First-principles data

InAl2P2As in P3m1, +2.25% shear strain between [1-100] and [11-20] by DFT (LDA) => hole mass (harmonic mean over directions) 0.218 m_e, energy relative to the unstrained cell 1.555 meV/atom, shear stress 0.991 GPa
Cs2TlBiCl6 in Fm-3m by DFT-PBEsol => hole mass (harmonic mean over directions) 0.180 m_e